Task: estimate the phonons alone in PBEsol, at 300 K result for L12 ThIn<sub>3</sub>.
Answer: electron mean free path at 300 K 13.2 nm

Q: What does phonons alone in PBEsol, at 300 K give for Sc<sub>3</sub>Zr<sub>2</sub>S<sub>4</sub> (P-3m1, no. 164)?
A: The electron mean free path at 300 K is 3.4 nm.

Q: What does phonons alone in PBEsol, at 300 K give for HfMoB2 (Amm2)?
A: The electron mean free path at 300 K is 23.3 nm.

Q: What does phonons alone in PBEsol, at 300 K give for MgGa2 (Imma)?
A: The electron mean free path at 300 K is 5.5 nm.

Q: What does phonons alone in r2SCAN, at 300 K give for GaHf<sub>2</sub>AsTe<sub>2</sub> (P-4m2, no. 115)?
A: The electron mean free path at 300 K is 22.1 nm.

Q: What does phonons alone in r2SCAN, at 300 K give for Zr<sub>2</sub>N (I4<sub>1</sub>/amd, no. 141)?
A: The electron mean free path at 300 K is 5.0 nm.

Q: What does phonons alone in PBEsol, at 300 K give for SrIr<sub>2</sub>Ge<sub>2</sub> (I4/mmm, no. 139)?
A: The electron mean free path at 300 K is 12.3 nm.

Task: estimate the phonons alone in PBEsol, at 300 K result for YAl2Ge2 (P-3m1).
Answer: electron mean free path at 300 K 11.0 nm

Q: What does phonons alone in PBEsol, at 300 K give for Ni<sub>7</sub>Cu<sub>2</sub>Be<sub>3</sub>Si<sub>2</sub> (R-3m, no. 166)?
A: The electron mean free path at 300 K is 7.2 nm.

Q: What does phonons alone in PBEsol, at 300 K give for D022-TiGa3 (I4/mmm)?
A: The electron mean free path at 300 K is 12.9 nm.

Task: estimate the phonons alone in PBEsol, at 300 K result for TiCoAl<sub>5</sub> (P4/mmm, no. 123).
Answer: electron mean free path at 300 K 12.7 nm

Task: estimate the phonons alone in PBEsol, at 300 K result for ScPtZn (Cmcm).
Answer: electron mean free path at 300 K 9.8 nm